Ba2Mg2Sb3 (P-1), neutral H interstitial, 28-atom cell by r²SCAN+D4 → net magnetic moment of the simulation cell (spin only) 1 μ_B, maximum local spin moment 0.181 μ_B
ordered Sr₀.₅Ca₀.₅Pd₂In (P6̄m2, hexagonal), neutral In vacancy, 32-atom supercell, referenced to the pure elements by r²SCAN+SOC (remark: doubtful: it includes the strain energy of another functional's geometry) → E_form 2.42 eV
NiO (R3̄m, rhombohedral), Ge incorporated on the O sublattice, 1-in-32 replacement by M08-HX → net magnetic moment of the simulation cell (spin only) 0.000 μ_B, maximum local spin moment 1.713 μ_B
TiTa₂Mo (Immm, orthorhombic), Zr incorporated on the Ta sublattice, 1-in-18 replacement by r2SCAN → substitutional energy 0.54 eV
BeAg₂Cl₄ (I4̄2m, tetragonal) by PBEsol (remark: doubtful) → mh* (harmonic average over directions) 1.298 m0
Au₃Sn₄ (C2/m, monoclinic) by r2SCAN → near-Fermi-level density of states (DOS, window half-width ≈ 0.2 eV) 0.363 states/eV per atom, G_VRH 16.16 GPa, polycrystalline Young's modulus (Hill) 45.40 GPa, polycrystalline Poisson's ratio ν (Hill average) 0.405, longitudinal sound velocity vl (polycrystalline) 3.094 km s⁻¹, aggregate shear-wave velocity VS 1.239 km s⁻¹
Ti₂MnPt₂PdAl₂ (P4̄m2, tetragonal) by GAM → near-Fermi-level density of states (DOS, window half-width ≈ 0.4 eV) 0.579 states/eV per atom
Ni₃C (R3̄c, rhombohedral), Al incorporated on the Ni sublattice, Al doping level: 16.7% by PBEsol → near-Fermi-level density of states (DOS, window half-width ≈ 0.4 eV) 0.388 states/eV per atom
zinc-blende InSb (F-43m), Sr substituting for In, 1 in 16 by r2SCAN → lattice constant a 6.607 angstrom, average distance from the dopant site to its 4 nearest neighbors 3.146 angstrom, per-atom volume change ΔV/V0 2.333 %
Ti₂MoSb (P4/mmm, tetragonal), (110) surface plane, 7.2 Å slab by HISS → near-Fermi-level density of states (DOS, window half-width ≈ 0.2 eV) 0.478 states/eV per atom
Cu2ZnGeTeSe3 (Cm) by AM05 (remark: doubtful: it includes the strain energy of another functional's geometry) → excess enthalpy over a mechanical mixture of I4̄2m Cu₂ZnGeTe₄ and I4̄2m Cu₂ZnGeSe₄ 9.118 meV atom⁻¹
Hf7ZrN6 (Pm), neutral O interstitial, 28-atom cell by r2SCAN → near-Fermi-level density of states (DOS, window half-width ≈ 0.4 eV) 0.311 states/eV per atom